Computed values

At the r²SCAN with HSE06 band edges level, substitutional Be on the Hf site in HfSiO₄ (space group #141) (at the chemical-potential limit giving the lowest formation energy, Δμ(Be) = -4.91 eV, Δμ(Hf) = -9.45 eV (elemental references)) (remark: not checked against measurements) shows a defect formation energy of the +2 charge state for EF at the valence band edge of 4.61 eV, a defect formation energy of the +1 charge state for EF at the valence band edge of 5.79 eV, a defect formation energy of the 0 charge state for EF at the valence band edge of 6.60 eV, a defect formation energy of the -2 charge state for EF at the valence band edge of 9.39 eV and a defect formation energy at mid-gap of 2.14 eV.

According to HSE06, Pt on Zr's site in HfZrO4 (space group Cmmm) (with the pure elements as reservoirs) (remark: a hybrid suits this metal reservoir poorly; not checked against measurements) has a defect formation energy of the -2 charge state for EF at the valence band edge of 16.45 eV and a defect formation energy of the -4 charge state for EF at the valence band edge of 24.43 eV.

At the r²SCAN with HSE06 band edges level, substitutional La on the Ti site in rhombohedral BaTiO₃ (at the chemical-potential limit giving the lowest formation energy, Δμ(La) = -7.53 eV, Δμ(Ti) = -8.9 eV (elemental references)) (remark: not checked against measurements) shows a defect formation energy of the +1 charge state for EF at the valence band edge of 1.73 eV.

At the r²SCAN with HSE06 band edges level, substitutional Cu on the Ga site in luzonite Ga₃AlAs₄ (ordered alloy, under the most favorable growth conditions for the defect, Δμ_Cu = 0 eV and Δμ_Ga = -0.9 eV relative to the elemental phases) (remark: not checked against measurements) shows a defect formation energy of the 0 charge state for EF at the valence band edge of 1.50 eV and a defect formation energy of the -2 charge state for EF at the valence band edge of 2.47 eV.